{"formula": "AlB2-type CrB2", "sg": "P6/mmm", "case": "applied [1-100]–[11-20] shear of +1.5%", "xc": "r2SCAN+SOC", "magnetic moment per atom [μB/atom]": 0.67}